Computed values

Q: What does HSE give for Nb<sub>2</sub>Co<sub>2</sub>Al [Immm, no. 71]?
A: The DOS within ~0.2 eV of E<sub>F</sub> is 0.627 states/eV per atom, the Hill-averaged shear modulus G<sub>H</sub> is 40.90 GPa, the Young's modulus (Voigt–Reuss–Hill average) is 115.2 GPa, the Voigt-Reuss-Hill Poisson ratio ν<sub>VRH</sub> is 0.408, the v<sub>L</sub> (polycrystal) is 5.797 km/s and the isotropic aggregate V<sub>S</sub> is 2.288 km/s.